gas-phase silylation reaction NbI₅ + SiH₄ → Nb(SiH₃)I₄ + HI; transition-state theory with Eckart tunneling on r2SCAN-D4//ωB97X-D3(BJ) (remark: not checked against measurements); base-10 logarithm of the limiting high-pressure rate constant k_∞ in cm³ molecule⁻¹ s⁻¹ at 100 °C -27.1; base-10 logarithm of the limiting high-pressure rate constant k_∞ in cm³ molecule⁻¹ s⁻¹ at 200 °C -24.2; base-10 logarithm of the limiting high-pressure rate constant k_∞ in cm³ molecule⁻¹ s⁻¹ at 300 °C -22.3; base-10 logarithm of the limiting high-pressure rate constant k_∞ in cm³ molecule⁻¹ s⁻¹ at 400 °C -20.9
gas-phase silylation reaction MoO₂Br₂ + SiH₂Cl₂ → MoO₂(SiHCl₂)Br + HBr; transition-state theory with Eckart tunneling on CCSD(T)//ωB97X-D3(BJ) (remark: not checked against measurements; its basis overbinds saddles with such heavy atoms, so the barrier is probably too low); base-10 logarithm of the limiting high-pressure rate constant k_∞ in cm³ molecule⁻¹ s⁻¹ at 100 °C -37.5; base-10 logarithm of the limiting high-pressure rate constant k_∞ in cm³ molecule⁻¹ s⁻¹ at 200 °C -32.6; base-10 logarithm of the limiting high-pressure rate constant k_∞ in cm³ molecule⁻¹ s⁻¹ at 300 °C -29.4; base-10 logarithm of the limiting high-pressure rate constant k_∞ in cm³ molecule⁻¹ s⁻¹ at 400 °C -27.1
oxidative addition PtCl₂(CO)(g) + HCl(g) → PtHCl₃(CO)(g); transition-state theory with Eckart tunneling on ωB97M-V//ωB97X-D3(BJ) (remark: this method missed its lab check on rates; may be far slower at low pressure); base-10 logarithm of the limiting high-pressure rate constant k_∞ in cm³ molecule⁻¹ s⁻¹ at 100 °C -15.8; base-10 logarithm of the limiting high-pressure rate constant k_∞ in cm³ molecule⁻¹ s⁻¹ at 200 °C -15.2; base-10 logarithm of the limiting high-pressure rate constant k_∞ in cm³ molecule⁻¹ s⁻¹ at 300 °C -14.8; base-10 logarithm of the limiting high-pressure rate constant k_∞ in cm³ molecule⁻¹ s⁻¹ at 400 °C -14.5
gas-phase reaction Ru(C2H5)Cp(CO)2 + Si(NH2)4 → Ru(NHSi(NH2)3)Cp(CO)2 + C2H6, second reactant: a molecular model of an amino group; surface modeled: silicon nitride; transition-state theory with Eckart tunneling on PW6B95-D3(BJ)//ωB97X-D3(BJ) (remark: not checked against measurements; another of the model's groups binds in the highest saddle, which may lie too low); base-10 logarithm of the limiting high-pressure rate constant k_∞ in cm³ molecule⁻¹ s⁻¹ at 100 °C -38.8; base-10 logarithm of the limiting high-pressure rate constant k_∞ in cm³ molecule⁻¹ s⁻¹ at 200 °C -34.2; base-10 logarithm of the limiting high-pressure rate constant k_∞ in cm³ molecule⁻¹ s⁻¹ at 300 °C -31.1; base-10 logarithm of the limiting high-pressure rate constant k_∞ in cm³ molecule⁻¹ s⁻¹ at 400 °C -28.9
gas-phase reaction Zr(N(CH3)2)4 + cyclo[NHSiH2NHSiH2] → Zr(cyclo[NSiH2NHSiH2])(N(CH3)2)3 + HN(CH3)2, second reactant: a molecular model of a silazane ring of two Si; surface modeled: silicon nitride; transition-state theory with Eckart tunneling on PBE0-D3(BJ)//ωB97X-D3(BJ) (remark: not checked against measurements; a structure keeps a stray imaginary mode; overstated, as the saddle lies below the reactants); base-10 logarithm of the limiting high-pressure rate constant k_∞ in cm³ molecule⁻¹ s⁻¹ at 100 °C -14.5; base-10 logarithm of the limiting high-pressure rate constant k_∞ in cm³ molecule⁻¹ s⁻¹ at 200 °C -14.7; base-10 logarithm of the limiting high-pressure rate constant k_∞ in cm³ molecule⁻¹ s⁻¹ at 300 °C -14.9; base-10 logarithm of the limiting high-pressure rate constant k_∞ in cm³ molecule⁻¹ s⁻¹ at 400 °C -14.9
the gas-phase silylation GeH4 + Si2H6 → GeH3SiH3 + SiH4; transition-state theory with Eckart tunneling on PW6B95-D3(BJ)//ωB97X-D3(BJ) (remark: not checked against measurements); base-10 logarithm of the limiting high-pressure rate constant k_∞ in cm³ molecule⁻¹ s⁻¹ at 100 °C -52.2; base-10 logarithm of the limiting high-pressure rate constant k_∞ in cm³ molecule⁻¹ s⁻¹ at 200 °C -43.7; base-10 logarithm of the limiting high-pressure rate constant k_∞ in cm³ molecule⁻¹ s⁻¹ at 300 °C -38.2; base-10 logarithm of the limiting high-pressure rate constant k_∞ in cm³ molecule⁻¹ s⁻¹ at 400 °C -34.2
ligand-exchange pathway from MoF₆ + SiH₂Cl₂ to MoHF₅ + SiHCl₂F in the gas phase; transition-state theory with Eckart tunneling on r2SCAN-D4//ωB97X-D3(BJ) (remark: not checked against measurements); base-10 logarithm of the limiting high-pressure rate constant k_∞ in cm³ molecule⁻¹ s⁻¹ at 100 °C -25.9; base-10 logarithm of the limiting high-pressure rate constant k_∞ in cm³ molecule⁻¹ s⁻¹ at 200 °C -23.6; base-10 logarithm of the limiting high-pressure rate constant k_∞ in cm³ molecule⁻¹ s⁻¹ at 300 °C -22.1; base-10 logarithm of the limiting high-pressure rate constant k_∞ in cm³ molecule⁻¹ s⁻¹ at 400 °C -21.0
the gas-phase ligand exchange Ru(Me-amd)2(CO)2 + AlH3 → RuH(Me-amd)(CO)2 + AlH2(Me-amd), Me-amd: N,N'-dimethylacetamidinate; transition-state theory with Eckart tunneling on PW6B95-D3(BJ)//ωB97X-D3(BJ) (remark: not checked against measurements; in ωB97M-V at 300 °C it's limited by collisions, so only an upper bound; one step's saddle wasn't found in DFT; overstated, as the saddle lies below the reactants); base-10 logarithm of the limiting high-pressure rate constant k_∞ in cm³ molecule⁻¹ s⁻¹ at 100 °C -9.4; base-10 logarithm of the limiting high-pressure rate constant k_∞ in cm³ molecule⁻¹ s⁻¹ at 200 °C -9.3; base-10 logarithm of the limiting high-pressure rate constant k_∞ in cm³ molecule⁻¹ s⁻¹ at 300 °C -9.3; base-10 logarithm of the limiting high-pressure rate constant k_∞ in cm³ molecule⁻¹ s⁻¹ at 400 °C -9.3